Computed values

PBEsol on HSE06 geometries predicts that a Pt atom occupying a Sn lattice site in rutile tin dioxide in P42/mnm (charge +1, spin 1/2, about D2h symmetry, nucleus: Sn with 6 O at 2.06 to 2.07 Å, 5.87 Å from the atom with the most spin, mean of 4 alike) has a spin density integrated over the atom's Voronoi cell of 0.000 electrons.
DD-PBE0 on HSE06 geometries predicts that the Ca–Nb complex (Ca_{Hf}–Nb_{Hf}) in monoclinic hafnia in P21/c (charge -2, spin 1/2, about C1 symmetry, nucleus: Hf with 7 O at 2.05 to 2.24 Å, 3.41 Å from the atom with the most spin) has a spin density integrated over the atom's Voronoi cell of 0.005 electrons.
PBEsol on HSE06 geometries predicts that the Mg–vacancy complex (Mg_{Ga}–V_{As}) in cubic gallium arsenide (charge +1, spin 1/2, about C3v symmetry, nucleus: Ga with 4 As at 2.47 to 2.49 Å, 3.82 Å from the atom with the most spin, mean of 3 alike) (remark: this charge is never the stable one; not fully relaxed) has a spin density integrated over the atom's Voronoi cell of 0.006 electrons.
r²SCAN on HSE06 geometries predicts that the Ga–vacancy complex (Ga_{Ge}–V_{Ge}) in diamond-cubic germanium in Fd-3m (at the measured lattice, charge 0, spin 1/2, about Cs symmetry, nucleus: Ge with 3 Ge at 2.47 to 2.48 Å, with the most spin) (remark: sensitive to the k-mesh) has a spin density integrated over the atom's Voronoi cell of 0.358 electrons.
HSE06 hybrid DFT predicts that a W atom occupying an Al lattice site in wurtzite aluminum nitride in P63mc (charge -1, spin 2, about Cs symmetry, nucleus: Al with 4 N at 1.85 to 1.91 Å, 3.07 Å from the atom with the most spin) (remark: sensitive to the k-mesh) has a spin density integrated over the atom's Voronoi cell of 0.013 electrons, a s contribution to the site's PAW-sphere spin magnetisation of 0.003 electrons, a site-projected net spin of p character (PAW sphere) of 0.004 electrons and a d-orbital spin population in the atom's PAW sphere of 0.002 electrons.
r²SCAN on HSE06 geometries predicts that a substitutional Pd impurity in diamond (carbon) (charge 0, spin 1, about C3v symmetry, nucleus: C with 3 C at 1.50 to 1.51 Å and 1 Pd at 1.85 Å, 1.85 Å from the atom with the most spin) has a spin density integrated over the atom's Voronoi cell of -0.018 electrons.
r²SCAN on HSE06 geometries gives the La–W complex (La_{Zr}–W_{Hf}) in HZO in Pc (polar orthorhombic phase, Hf and Zr in alternate (001) planes, charge -1, spin 1, about C1 symmetry, nucleus: La with 8 O at 2.24 to 2.90 Å, part of the defect, 3.76 Å from the atom with the most spin) a spin density integrated over the atom's Voronoi cell of 0.007 electrons.
HSE06 hybrid DFT predicts that the F–F complex (F_{O}–F_{O}) in monoclinic zirconium dioxide in P21/c (charge +1, spin 1/2, on the O site with 3 Zr at a mean 2.09 Å and the O site with 3 Zr at a mean 2.09 Å, about C1 symmetry, nucleus: Zr with 7 O at 2.05 to 2.25 Å, 3.34 Å from the atom with the most spin) has a spin density integrated over the atom's Voronoi cell of 0.030 electrons, a s contribution to the site's PAW-sphere spin magnetisation of 0.004 electrons and a d-orbital spin population in the atom's PAW sphere of 0.023 electrons.
DD-PBE0 on HSE06 geometries predicts that the C–Mg complex (C_{Si}–Mg_{Si}) in 4H-silicon carbide (4H polytype, charge -1, spin 1/2, on the quasi-cubic site of Si and the quasi-cubic site of Si, about C1 symmetry, nucleus: Si with 4 C at 1.87 to 1.92 Å, 4.29 Å from the atom with the most spin) has a spin density integrated over the atom's Voronoi cell of 0.013 electrons.
r²SCAN on HSE06 geometries gives a Cr atom occupying a Si lattice site in sinoite (disilicon dinitride oxide) (charge +1, spin 1/2, about C1 symmetry, nucleus: Si with 1 O at 1.61 Å and 3 N at 1.71 to 1.76 Å, 2.97 Å from the atom with the most spin) a spin density integrated over the atom's Voronoi cell of 0.005 electrons.
r²SCAN on HSE06 geometries gives Ga on Si's site next to interstitial Ni in diamond cubic Si in Fd-3m (charge 0, spin 1/2, about Cs symmetry, nucleus: Ni with 5 Si at 2.31 to 2.36 Å and 1 Ga at 2.37 Å, part of the defect and with the most spin) a spin density integrated over the atom's Voronoi cell of 0.252 electrons.
DD-PBE0 on HSE06 geometries predicts that a Na atom occupying an In lattice site in zinc-blende indium phosphide (charge -1, spin 1/2, about C3v symmetry, nucleus: In with 4 P at 2.50 to 2.58 Å, 5.17 Å from the atom with the most spin, mean of 6 alike) has a spin density integrated over the atom's Voronoi cell of 0.000 electrons.
DD-PBE0 on HSE06 geometries predicts that Si on Hf's site next to a vacancy of O in HfSiO4 in I41/amd (charge +1, spin 1/2, about Cs symmetry, nucleus: Hf with 8 O at 2.10 to 2.28 Å, 3.65 Å from the atom with the most spin) (remark: this charge is never the stable one) has a spin density integrated over the atom's Voronoi cell of 0.011 electrons.
PBEsol on HSE06 geometries gives the Mg–Zn complex (Mg_{Ga}–Zn_{Ga}) in wurtzite gallium nitride in P63mc (charge -1, spin 1/2, about C1 symmetry, nucleus: Ga with 4 N at 1.92 to 1.95 Å, 1.92 Å from the atom with the most spin, mean of 2 alike) a spin density integrated over the atom's Voronoi cell of 0.000 electrons.
HSE06 hybrid DFT gives a Si atom occupying a P lattice site in cubic gallium phosphide (charge 0, spin 1/2, about Cs symmetry, nucleus: P with 4 Ga at 2.36 to 2.37 Å, 3.88 Å from the atom with the most spin, mean of 2 alike) (remark: probably depends on the cell's size; sensitive to the k-mesh) a spin density integrated over the atom's Voronoi cell of 0.050 electrons, a s contribution to the site's PAW-sphere spin magnetisation of 0.001 electrons, a site-projected net spin of p character (PAW sphere) of 0.032 electrons and a d-orbital spin population in the atom's PAW sphere of 0.001 electrons.
PBEsol on HSE06 geometries predicts that Ni on Ti's site in rutile TiO2 in P42/mnm (charge -2, spin 1, about D2h symmetry, nucleus: Ti with 6 O at 1.87 to 2.01 Å, 2.9 Å from the atom with the most spin, mean of 2 alike) has a spin density integrated over the atom's Voronoi cell of 0.001 electrons.
DD-PBE0 on HSE06 geometries gives Ca on Y's site next to Hf on Y's site in cubic Y2O3 in Ia-3 (charge +1, spin 1/2, on the Y site with 6 O at a mean 2.28 Å and the Y site with 6 O at a mean 2.28 Å, about C1 symmetry, nucleus: Hf with 6 O at 2.06 to 2.21 Å, part of the defect, 5.6 Å from the atom with the most spin) a spin density integrated over the atom's Voronoi cell of 0.000 electrons.
r²SCAN on HSE06 geometries gives the Si–Ti complex (Si_{N}–Ti_{Si}) in β-silicon nitride (charge +3, spin 1, on the N site with 3 Si at a mean 1.74 Å, about Cs symmetry, nucleus: Si with 4 N at 1.70 to 1.76 Å, 2.8 Å from the atom with the most spin) a spin density integrated over the atom's Voronoi cell of 0.009 electrons.